According to r²SCAN+U shifted to the HSE06 gap, Ti$_{6}$O$_{11}$ in #2 has a zero-frequency electronic refractive index of 2.66, an optical permittivity ε$_{opt}$ of 7.06, an index of refraction at 589 nm of 1.93, a Δn(λ → ∞) of 0.472, a birefringence (λ = 589 nm) of 0.830 and a direct absorption onset at α = 1 μm⁻¹ of 0.95 eV.
According to r2SCAN, AlF3 in Pm-3m has an average Bader volume of Al of 3.0 Å³ and an average Bader volume of F of 13.9 Å³.
At the r2SCAN level, La$_{8}$ZnSi$_{2}$ in #12 shows a slope of ln(magnetic moment) vs. ln(volume) of 16.5 and a B of 35.3 GPa.
At the r2SCAN level, YFeGa in #12 shows a magnetic polarization J of 0.36 T and a spin polarization P at the Fermi energy of -24 %.
According to r2SCAN, Ac$_{2}$HfP$_{2}$N$_{6}$ in #166 has a theoretical spin-orbit-corrected direct band-gap energy of 2.54 eV.
At the r2SCAN level, MgTi$_{2}$Ni$_{2}$ in #127 shows an absorptive part ε$_{2}$ of the interband dielectric function averaged from 800 to 2500 nm of 40.
At the r²SCAN+U level, TiVO3 in R3c shows a Bader partial charge averaged over Ti sites of 2.28 e, a Bader partial charge averaged over V sites of 1.67 e and a Bader partial charge averaged over O sites of -1.32 e.
According to r2SCAN, EuAuAs in #194 has an arsenic 4s band centre (filled states only, Fermi level at zero) of -11.76 eV, a 4p-projected electron count per As site in the occupied bands of 3.9 and an arsenic 4p band centre (filled states only, Fermi level at zero) of -3.61 eV.
At the r2SCAN level, TaW$_{5}$Mo$_{3}$ in #2 shows a theoretical energy gap of 0.00 eV.
At the r2SCAN level, MgHfRuIr in #216 shows an Im ε$_{inter}$ at ħω = 3 eV of 13 and an Im ε$_{inter}$ at ħω = 5 eV of 14.
According to r²SCAN+U+rVV10, Fr$_{2}$MnCl$_{6}$ in #225 has a Mn spin moment magnitude (with SOC) of 3.17 μ_B.
At the r2SCAN level, K$_{3}$Th$_{2}$NpN$_{6}$ in #12 shows an average Bader volume of K of 20.4 Å³, an average Bader volume of Th of 20.1 Å³, an average Bader volume of Np of 14.9 Å³ and an average Bader volume of N of 17.2 Å³.
According to r²SCAN+rVV10, LaScSb$_{2}$ in #166 has a real relative permittivity (n² − k²) at 633 nm of 8.8 and an Im(ε) at 633 nm of 13.
According to HSE06, Ni$_{3}$TiSn$_{2}$(PO$_{4}$)$_{6}$ in #146 has a theoretical min. direct gap of 3.61 eV and a theoretical E$_{g}$^SOC of 3.53 eV.
According to r2SCAN, Ti$_{2}$WAu in #123 has an atomic volume of 16.3 A^3/atom.
At the r²SCAN+rVV10 level, RaGa2I8 in C2/m shows a Bader partial charge averaged over Ra sites of 1.59 e, a Bader partial charge averaged over Ga sites of 1.06 e and a Bader partial charge averaged over I sites of -0.46 e.